Simulation summary

hexagonal YMgPt [P-62m, No. 189]
functional: r²SCAN
V/N: 21.2 Å³/atom

monoclinic Cs2KPbF8 [P2/m, No. 10]
functional: r²SCAN
convex hull distance ΔE_hull: 66 meV atom⁻¹
cohesive energy Ec: 3.44 eV/atom
density: 4.29 g/cc
formation energy per atom including spin-orbit coupling: -2.414 eV/atom

trigonal AgZnIrF6 [P-31c, No. 163]
functional: r²SCAN
me* (∥ ab): 0.53 m0
electron effective mass along c: 0.54 m0

Ba5AlIr2O11 [Pnma]
functional: r²SCAN
pressure coefficient of the band gap dE_g/dP: -0.5 meV/GPa
theoretical V(dE_g/dV): 0.04 eV
theoretical volume deformation potential of the minimum direct band gap: -0.04 eV
relative change in magnetic moment per unit volumetric strain, (dM/M)/(dV/V): 0.99
K: 89.0 GPa

rhombohedral PdIrF6 [R-3, No. 148]
functional: r²SCAN
average Bader charge of Pd: 1.36 e
average Bader charge of Ir: 2.20 e
average Bader charge of F: -0.59 e

La2Cu2Ge3 [Cmcm]
functional: r²SCAN
bare plasma frequency ωpl: 2.36 eV
square root of the mean-square Fermi velocity: 4.69 ×10⁵ m/s
ρ0 × λ: 44.3 ×10⁻¹⁶ Ω m²
minimum plasma frequency: 1.40 eV
ωp,max: 2.72 eV
resistivity–mean free path product along the best axis: 33.5 ×10⁻¹⁶ Ω m²

monoclinic Tl3U2NpSe6 [C2/m, No. 12]
functional: r2SCAN+rVV10
net magnetization: 0.83 Bohr magnetons per atom

orthorhombic Ca3Mg2Cu [Cmcm, No. 63]
functional: r²SCAN
worst-axis resistivity scaling figure of merit ρ0 × λ: 23.5 ×10⁻¹⁶ Ω m²
current spin polarization: 7 %

monoclinic CdSbS2Br [C2/m, No. 12]
functional: r²SCAN
incompressibility: 33 GPa

orthorhombic Ca3AlP3 [Cmce, No. 64]
functional: r²SCAN
effective hole mass along the crystallographic c axis: 1.0 m0
effective hole mass parallel to b: 1.7 m0
effective hole mass parallel to a: 1.8 m0

monoclinic C4H4O2 [P2_1, No. 4]
functional: HSE
theoretical band gap Eg: 4.94 eV

NaZr2AsTe2 [R-3m]
functional: HSE
theoretical band gap Eg: 0.00 eV